First-principles data

With PBEsol, we obtain for Pt2CuAl (P4/mmm, #123) an enthalpy of formation of -0.71 eV per atom. With HSE06, we obtain for MgZr2Pt4Zn (R3m, #160) (ordered R3m structure with 25% unlike-atom pairs) (remark: doubtful: it includes the strain energy of another functional's geometry) an enthalpy of formation of -0.98 eV per atom. With HSE06, we obtain for Bi2MoO6 (I-42m, #121) (remark: doubtful: it includes the strain energy of another functional's geometry) an enthalpy of formation of -1.50 eV per atom. Calculations on NbSn4 (I-42m, #121) with optPBE-vdW (remark: doubtful: it includes the strain energy of another functional's geometry) yield an enthalpy of formation of 0.08 eV per atom. Calculations on Mg6ZnAl (Cmmm) (Cmmm order) with MACE-MPA-0 (machine-learned potential) yield an enthalpy of formation of -0.01 eV per atom. With HSE06, we obtain for TiAg3 (Fm-3m, #225) (remark: doubtful: it includes the strain energy of another functional's geometry) an enthalpy of formation of 0.21 eV per atom. With PET-MAD-S 1.6 (machine-learned potential), we obtain for La2Ir4GeSi3 (P-4m2, #115) an enthalpy of formation of -1.06 eV per atom. With WC, we obtain for NiRhPdGa (F-43m) (remark: doubtful: it includes the strain energy of another functional's geometry) an enthalpy of formation of -0.34 eV per atom. With BEEF-vdW, we obtain for ZnAlAsSe (R3m, #160) an enthalpy of formation of -0.60 eV per atom. Calculations on SrCuAs (I41md) with HSE06 (remark: doubtful: it includes the strain energy of another functional's geometry) yield an enthalpy of formation of -0.89 eV per atom. With PBEsol, we obtain for ScSbS2 (C2/c, #15) an enthalpy of formation of -1.21 eV per atom. Calculations on YNbGe (I4/mmm, #139) with MS2 (remark: doubtful: it includes the strain energy of another functional's geometry) yield an enthalpy of formation of -0.71 eV per atom.